Computed values

CH3Cl* on Mo(111)
functional: r2SCAN+rVV10//rev-vdW-DF2
remark: the same calculation in rev-vdW-DF2 missed its lab check on binding energies
ΔG of adsorption at 200 °C and a pressure of 10 Pa, harmonic adsorbate model: 0.35 eV
ΔG of adsorption at 300 °C and a pressure of 10 Pa, harmonic adsorbate model: 0.56 eV
ΔG of adsorption at 400 °C and a pressure of 10 Pa, harmonic adsorbate model: 0.76 eV